{"formula": "an O vacancy near the interface of amorphous HfO2 on amorphous Al2O3", "case": "1.9 Å into the amorphous Al2O3 from interface 1, total charge +2, reaction: H in the O vacancy + H on a nearby anion → the vacancy + H2", "xc": "hybrid DFT (HSE06)", "remark": "one path at one site in one model; not checked against measurements", "Ea (forward) [eV]": 0.54, "reverse activation energy [eV]": 0.12, "reaction energy (negative = exothermic) [eV]": 0.41}
{"formula": "SiO2 on fully strained Si0.75Ge0.25(001) (a∥ = a_Si)", "case": "Si dangling bond (backed by two Si and one Ge, a centre of the Pb family) near the interface, 0.9 Å into the Si0.75Ge0.25 from interface 1, total charge 0, reaction: Si-H → bare Si + H in a nearby bond", "xc": "RPBE", "remark": "one path at one site in one model; more than one step, with one saddle converged; the same calculation in HSE06 missed its lab check", "Ea (forward) [eV]": 2.32}
{"formula": "V_O defect in the vicinity of the interface between HfO2/SiO2 and Si0.75Ge0.25(001) coherently strained to Si", "case": "2.6 Å into the amorphous SiO2 from interface 1, the upper (001) face of Si0.75Ge0.25 against SiO2, total charge +1, reaction: among the atoms of Si-H-Si, a step that breaks Si-H and forms O-H", "xc": "HISS", "remark": "one path at one site in one model; a more direct path may be much lower; not checked against measurements", "Ea (forward) [eV]": 2.91, "reverse activation energy [eV]": 1.59}
{"formula": "oxygen vacancy near the a-Al2O3/a-InGaZnO4 interface", "case": "6.6 Å into the amorphous InGaZnO4 from interface 2, total charge +1, reaction: H in the O vacancy → the vacancy + H on a nearby anion", "xc": "hybrid DFT (HSE06)", "remark": "one path at one site in one model; not checked against measurements", "Ea (forward) [eV]": 1.60, "reverse activation energy [eV]": 1.47, "reaction energy (negative = exothermic) [eV]": 0.13}
{"formula": "Ge3≡Ge• dangling bond near the Al2O3/Ge(001) interface", "case": "0.6 Å into the Ge from interface 2, the lower (001) face of Ge against Al2O3, total charge 0, reaction: Ge• + H2 → Ge-H + H", "xc": "hybrid DFT (HSE06)", "remark": "one path at one site in one model; the released atom ends up bonded, not free; an end point may not be fully relaxed; not checked against measurements", "Ea (forward) [eV]": 1.42}
{"formula": "near-interface N dangling bond in Al2O3/Al0.25Ga0.75N(0001) with two N-Ga back bonds and one N-Al back bond", "case": "1.1 Å into the Al0.25Ga0.75N from interface 2, the N face, (000-1), of Al0.25Ga0.75N against Al2O3, total charge 0, reaction: N-H + H′2 → N-H′ + HH′", "xc": "DFT (r2SCAN)", "remark": "one path at one site in one model; not checked against measurements", "Ea (forward) [eV]": 2.63, "reverse activation energy [eV]": 2.63, "reaction energy (negative = exothermic) [eV]": 0.00}
{"formula": "a regular N atom near the interface of nitrided SiO2 on the polar faces of 4H-SiC", "case": "1.1 Å into the amorphous SiO2 from interface 1, the Si face, (0001), of 4H-SiC against nitrided SiO2, total charge +1, reaction: H in a bond of the channel → H on the interface's N", "xc": "DFT (r2SCAN)", "remark": "one path at one site in one model; not checked against measurements", "Ea (forward) [eV]": 0.46}
{"formula": "a Si dangling bond (backed by three O) near the interface of SiO2 on Si(001) (model 2)", "case": "2.6 Å into the amorphous SiO2 from interface 1, total charge 0, reaction: Si-H + HCl → Si-Cl + H2", "xc": "r2SCAN+rVV10", "remark": "one path at one site in one model; not checked against measurements", "Ea (forward) [eV]": 1.95, "reverse activation energy [eV]": 2.37, "reaction energy (negative = exothermic) [eV]": -0.42}